Simulation summary

Compound & Space group & Case & Functional & Remark & Result \\
\hline
reaction Al(Me-amd)(CH3)2* → Al(CH3)2* + Me-amd* on Ru(0001) & - & Me-amd: N,N'-dimethylacetamidinate & harmonic transition-state theory on r²SCAN+rVV10//rev-vdW-DF2 & the same calculation in rev-vdW-DF2 missed its lab check on barriers & log10 of the backward rate constant in s⁻¹ (300 °C, per site at unit coverages) 9.3; log10 of the reaction probability per collision from the gas (300 °C) 0.0 \\
an O vacancy in a stack of amorphous SiO2 between TaN(001) electrodes with 4.0 more O per nm² & - & 8.0 Å from the electrode's outer plane at interface 2, in the amorphous SiO2, at a site bonded to 2 Si, 8.0×10¹³ per cm² & LAK & one site in one model; not checked against measurements & formation energy at the electrode's Fermi level (against O2 molecules) 5.44 eV; energy to move this site's O to the nearer interface (negative if favourable) 1.60 eV \\
gaseous Al2(C4H10NO)2(Me)4 in the saturated vapor over solid Al2(C4H10NO)2(Me)4 (C4H10NO has SMILES CNCCC[O-]) & - & molecular crystal, sp. gr. P21/c, Z(primitive) = 2 & r²SCAN-D4//rev-vdW-DF2 & the same calculation in rev-vdW-DF2 missed its lab check on differences between like compounds; melting and decomposition are ignored; this method overstates metal-organics' vapor pressures, on average over tenfold & mole fraction (at the temperature where the vapor pressure is 1 Torr) 0.59 \\
the gas-phase dissociative electron attachment e⁻ + Pd(O2CH)2 → Pd(O2CH)⁻ (rearranged) + O2CH & - & - & r²SCAN-D4//ωB97X-D3(BJ) & not checked against measurements & thermochemical threshold energy at 0 K 2.03 eV \\
LaPdO3 & Pnma & r2SCAN structure, axes c < a < b & HSE06 & - & mean Fermi velocity 6.51 ×10⁵ m/s \\
Zr(NMe2)4 adsorbed on 4H-SiC(0001), with one OH on each top Si atom & - & coverage 1.02 per nm², intact & r²SCAN+rVV10 & an idealized termination; at best metastable, as a reacted form is lower in r2SCAN+rVV10 & deformation energy of the surface 0.88 eV; deformation energy of the adsorbate 0.78 eV; interaction energy of the deformed adsorbate and surface -2.62 eV; nonlocal dispersion term of the adsorption energy -0.91 eV \\
OH-terminated disordered RuO2 layer on Ru(0001) at 3.8 OH/nm², modelling native ruthenium oxide & - & reaction O-H* + SiMe2(NMe2)2 → O-SiMe2(NMe2)* + HNMe2 (SiMe2(NMe2)2 = bis(dimethylamino)dimethylsilane), surface cell area 1.57 nm² & rev-vdW-DF2//r²SCAN+rVV10 & not checked against measurements; its electronic state is in doubt; one patch of a glass that a learned potential made & reaction energy (from the separated reactants to the separated products) -1.17 eV \\
the gas-phase oxidative addition Pt(CH3)2 + CH4 → PtH(CH3)3 & - & - & ωB97X-D3(BJ) & a species has a lower, rearranged form & reaction entropy at 298 K and 1 bar -131.2 J/(mol K); zero-point contribution to the reaction enthalpy 0.8 kJ/mol \\
the Σ33 (225)[1-10] symmetric tilt grain boundary in fcc Rh & - & - & RPBE & not checked against measurements; a lower structure may exist; the work of separation may be too high; may not be converged & work of separation 3.42 J/m² \\
junction of two bcc Mo(110) electrodes separated by O at 55.2 atoms per nm² & - & stacking from bottom to top, close-packed rows parallel & r2SCAN & an idealized interface; a lower structure may exist & net Bader charge per area of the O -60.7 e/nm² \\
B-substituted wurtzite AlN (25% of all cation sites) with substitution limited to every second c-plane cation layer & - & unstrained Al36B12N48 supercell & LDA & - & longitudinal sound speed along c at open circuit 11.64 km/s \\
gas-phase electron-impact dissociative ionization HfCl3(NSi2H6) + e⁻ → Cl⁺ + HfCl2(NSi2H6) + 2e⁻ & - & - & ωB97M-V//ωB97X-D3(BJ) & not checked against measurements & thermochemical threshold energy at 0 K 18.28 eV \\
CH3CH2I adsorbed on the Cu (111) facet & - & - & RPBE//rev-vdW-DF2 & the same calculation in rev-vdW-DF2 missed its lab check & adsorption energy (negative if bound) 0.15 eV; formation energy (against CH4(g), HI(g) and H2(g)) 1.61 eV \\
monoclinic ZrO2 & P21/c & As on O's site, charge +2, spin 1/2, on the O site with 3 Zr at a mean 2.09 Å, about C1 symmetry, nucleus: O with 3 Zr at 2.04 to 2.15 Å, 2.67 Å from the atom with the most spin & r²SCAN on HSE06 geometries & this charge is never the stable one & quadrupole coupling eQVzz/h of ¹⁷O -0.71 MHz; net spin on the atom (in its Voronoi cell) 0.043 electrons \\
Ca/Nb co-substituted wurtzite GaN with cation-site fractions of 33.3% Ca and 16.7% Nb & - & stress-free, Ga24Ca16Nb8N48 SQS supercell, one configuration, monodomain & r²SCAN+rVV10 & functionals disagree widely & clamped-ion piezoelectric constant e33 -0.67 C/m²; internal-strain part of the piezoelectric constant e33 1.91 C/m² \\
alpha-quartz silicon(IV) oxide & P3221 & Ag(Si) center, charge -2, spin 1/2, about C2 symmetry, nucleus: O with 1 Si at 1.55 Å and 1 Ag at 2.19 Å, 2.19 Å from the atom with the most spin, mean of 2 alike & r²SCAN on HSE06 geometries & in a test radical the isotropic part was over 25% off the all-electron value & isotropic ¹⁷O hyperfine coupling a -42.4 MHz; axial ¹⁷O hyperfine coupling b (A∥ = a + 2b) -14.8 MHz \\
initially bare Si(100), with buckled dimers (p(2×2)), then modified (added F: 6.8 per nm²) & - & recoil ejection of SiF from the surface, kick along the outward normal to the group SiF as a whole, which has 3 Si-Si bonds to the surface and whose Si lies 1.51 Å below the highest atom, 1.18 nm² cell at 0 K, one trajectory after a recoil of 8.498 eV & r²SCAN molecular dynamics & - & gain in potential energy (at 102.99 fs) 6.50 eV; gain in potential energy (at 125.84 fs) 6.68 eV \\
oxidative attack of CH3C(O)OOH on the Ge–H bond of the SiGe model cluster GeH(SiH3)2-H in aqueous solution & - & microsolvated by 3 additional waters, 1 mol/L etchant, concerted oxidation & ωB97M-V/C-PCM//B3LYP-D4 & this method missed its lab check; B3LYP-D4 and ωB97M-V disagree, so the saddle may be misplaced; probably too high, as this functional overestimates saddles with a long O-O bond; ωB97M-V's barriers for Ge and SiGe are far above those from measured etch rates & Gibbs energy barrier at 25 °C (largest rise from the reactants or any minimum reached first) 142.0 kJ/mol; log10 of the Eyring rate per bond in s⁻¹ (25 °C, 1 mol/L of etchant) -12.1 \\
H2O adsorbed on the bare (0001) facet of Re & - & associative (non-dissociative) adsorption at 0.95 nm⁻² & r²SCAN+rVV10 & - & shortest bond from adsorbate O to surface Re 2.32 Å; largest change in O-H bond length on adsorption 0.009 Å \\
amorphous Al2O3 with 7.2 OH/nm² & - & reaction O-H* + Mo(MeCp)(CO)2(NO) → O-Mo(CO)2(NO)* + MeCpH (Mo(MeCp)(CO)2(NO) = dicarbonyl(methylcyclopentadienyl)(nitrosyl)molybdenum) at a full inhibitor layer of (dimethylamino)trimethylsilane (bound by SiMe3(NMe2) + H* → SiC3H9* + C2H7N; 2.7 per nm²), less one molecule per cell,, surface cell area 1.11 nm² & r²SCAN+rVV10 & not checked against measurements; an unconfirmed saddle; one patch of a glass that a learned potential made; the slab has a lower form & transition-state energy (relative to the separated reactants) 0.75 eV; activation barrier (from the adsorbed state) 1.61 eV; shift of the transition-state energy by the inhibitor (inhibited less uninhibited surface, each at its best site) 0.57 eV \\
substitutional ruthenium on an tungsten site in a-Ru46W28N26 & - & site average & r2SCAN & a learned potential made the glass & Bader charge of Ru 0.30 e; Bader volume of Ru 14.1 Å³; magnetic moment of Ru 0.0 μB; distance from Ru to its nearest atom 2.01 Å \\
the gas-phase dissociative ionization e⁻ + MoO2F → MoOF + O⁺ + 2 e⁻ & - & - & PBE0-D3(BJ)//ωB97X-D3(BJ) & not checked against measurements & thermochemical threshold energy at 0 K 19.88 eV \\
fluorite-type cobalt disilicide & Fm-3m & Co(Si) center & r2SCAN & not checked against measurements & relaxation volume 0.3 Å³; change in the total moment from the defect 2.5 μB; slope of the formation energy with tensile biaxial strain in the (001) plane -3 meV/%; slope of the formation energy with tensile strain under uniaxial stress along [100] -1 meV/% \\
C-type dysprosium sesquioxide & - & N(i) center, at the chemical-potential limit giving the lowest formation energy, Δμ(N) = -1.03 eV (elemental reference) & r²SCAN with HSE06 band edges & a lower state may be missing; the guest's 4f shell is frozen; not checked against measurements & formation energy with Fermi level in mid gap 4.94 eV \\